| crystal | symmetry | functional | result |
|---|---|---|---|
| B33 CuZr | - | DFT-r2SCAN | electronic DOS in a window of about ±0.2 eV centered on the Fermi energy 0.893 states/eV per atom; mean Fermi velocity ⟨v_F⟩ 2.486 10⁵ m/s; E − E(Cm) 9.55 meV per atom |
| monoclinic Zn2PbSb (zinc lead antimonide) | Pm, No. 6 | revPBE | electronic DOS in a window of about ±0.2 eV centered on the Fermi energy 0.396 states/eV per atom; mean Fermi velocity ⟨v_F⟩ 9.317 10⁵ m/s |